Simulation summary

Na2MgSiO4 (Pc), (10-2) surface; r2SCAN; surface energy per unit area: 1.02 J/m2
tetragonal La$_{2}$YTe$_{4}$ (I$\bar{4}$2d); r²SCAN+rVV10; volume: 31.0 Å^3/atom
monoclinic Sc$_{4}$Se$_{3}$S$_{2}$(201) slab (C2/m); r2SCAN; surface energy per unit area: 0.49 J/m2
GeAs2 (Pbam); vdW-DF-cx; density: 5.32 g/cm^3; decomposition energy (negative if stable): -7 meV atom⁻¹
Sm2Ru (Pnma); r2SCAN; shear modulus: 19 GPa; elastic modulus: 52 GPa
Mg5Te4S (I-4m2); r²SCAN+rVV10; net magnetization: 0.00 Bohr magnetons per atom
cubic Zr$_{3}$Zn$_{3}$C(110) slab (Fd$\bar{3}$m); r2SCAN; work function φ: 3.43 eV
CaCu5-type LaCu5 (P6/mmm), (10-10) surface; the study of adsorption in HSE06 (starting from r²SCAN's structures); E$_{ad}$ of H using HSE06: -0.78 eV
rhombohedral HfCl (R$\bar{3}$m); r²SCAN+D4; volume: 22.1 Å^3/atom
ZnAl (R-3m), (10-11) surface; r2SCAN; surface energy per unit area: 0.79 J/m2
rhombohedral Ag$_{2}$TeBr$_{6}$ (R$\bar{3}$); the RPA on parting layers (on PBEsol's orbitals, with r²SCAN+D4's spacing and relaxation); RPA exfoliation energy: 12.1 meV/Å²
trigonal ordered Mg$_{0.2}$Zn$_{0.8}$Se (P3m1); DD-r²SCANH with spin-orbit coupling; calculated bandgap energy: 2.88 eV
tetragonal Ce$_{2}$Ni$_{4}$AlSi$_{3}$ (P$\bar{4}$m2); r2SCAN; K$_{0}$: 126 GPa
rubicline (RbAlSi$_{3}$O$_{8}$); r²SCAN+rVV10; E$_{f}$: -3.08 eV/atom
monoclinic ordered PbZr$_{0.8}$Ti$_{0.2}$O$_{3}$ (Cm); HSE06 with spin-orbit coupling; SOC-induced band gap narrowing (HSE06): 0.24 eV
orthorhombic Pd$_{5}$Ga$_{3}$(201) slab (Pbam); RPBE; hydrogen adsorption energy calculated with the RPBE functional: -0.32 eV